First-principles data

Calculations on KRb3Pd2H4 [Amm2] (-2.4% uniaxial strain along [010]) with HSE yield a largest Pd–ligand distance in the first coordination shell of 1.711 angstrom and a mean lateral strain ε_lat of 0.492 %.

With r²SCAN, we obtain for ZrNbWPd [Immm] (+1% uniaxial strain along [010]) a largest Pd–ligand distance in the first coordination shell of 3.397 angstrom and a mean lateral strain ε_lat of -0.326 %.

Calculations on Ti3WPd2 [Cmmm] (at 1.5 GPa) with r²SCAN yield a largest Pd–ligand distance in the first coordination shell of 3.208 angstrom and a relative volume variation of -0.825 %.

Calculations on NbPd2 [Immm] (at 6 GPa) with r²SCAN yield a largest Pd–ligand distance in the first coordination shell of 2.795 angstrom and a relative volume variation of -2.653 %.